With GGA-PBEsol, we obtain for ThCd$_{2}$ in P6/mmm a N(E) within ~0.2 eV of E$_{F}$ of 0.803 states/eV per atom and a mean Fermi velocity ⟨v$_{F}$⟩ of 4.615 10⁵ m/s.

With AM05, we obtain for ordered Sc$_{0.75}$In$_{0.25}$N(100) in I4/mmm (4.5 Å thick) (remark: doubtful: it includes the strain energy of another functional's geometry) a surface energy σ of 1.1 J/m^2.

With LDA, we obtain for Nb substituting for Zr in C15 ZrCo2 in Fd-3m (25% Nb) a N(E) within ~0.4 eV of E$_{F}$ of 1.321 states/eV per atom.

With GGA-PBE, we obtain for TaCu(10$\bar{1}$0) in R$\bar{3}$m (4.8 Å thick) a WF of 4.2 eV.